Q: What does PET-MAD-S 1.6 (machine-learned potential) give for Pd₆MgY [P4/mmm, tetragonal]?
A: The lowest zone-center optical phonon frequency (negative if imaginary) is 90.52 1/cm.

Q: What does vdW-DF-C09 give for Hg₄S₃Se [I4/mmm, tetragonal]?
A: The lowest zone-center optical phonon frequency (negative if imaginary) is 29.58 1/cm.

Q: What does DFT-HSE06 give for AgRhMg₄ [P4/mmm, tetragonal] (at 1.5 GPa)?
A: The lowest zone-center optical phonon frequency (negative if imaginary) is 68.07 1/cm.

Q: What does DFT (LDA) give for BiAlPAs [P-4m2]?
A: The lowest zone-center optical phonon frequency (negative if imaginary) is -71.99 1/cm.

Q: What does DFT-HSE06 give for Zn₂GeTe₄ [I4̄2m, tetragonal]?
A: The lowest zone-center optical phonon frequency (negative if imaginary) is 56.18 1/cm.

Q: What does DFT-r2SCAN give for ScZrW4 [F-43m] (-2.25% biaxial strain in the (111) plane)?
A: The lowest zone-center optical phonon frequency (negative if imaginary) is 133.9 1/cm.

Q: What does DFT-r2SCAN give for Pd₃ZnY₂ [R3̄m, rhombohedral]?
A: The lowest zone-center optical phonon frequency (negative if imaginary) is 62.00 1/cm.

Task: estimate the HSEsol result for Te₃SeO₈ [C2, monoclinic].
Answer: lowest zone-center optical phonon frequency (negative if imaginary) 44.21 1/cm

Q: What does DFT-HSE06 give for tungsten diboride (WB₂) [R3̄m, rhombohedral]?
A: The lowest zone-center optical phonon frequency (negative if imaginary) is 143.0 1/cm.

Task: estimate the DFT-PBEsol result for Ru₂VSi [P4/mmm, tetragonal].
Answer: lowest zone-center optical phonon frequency (negative if imaginary) 146.8 1/cm

Task: estimate the PET-OMat-S (machine-learned potential) result for aluminum arsenate (AlAsO₄) [P3₁21, trigonal] (-0.75% biaxial strain in the (0001) plane).
Answer: lowest zone-center optical phonon frequency (negative if imaginary) 50.00 1/cm

Task: estimate the DFT-HSE06 result for L12 FeNi₃.
Answer: lowest zone-center optical phonon frequency (negative if imaginary) 213.0 1/cm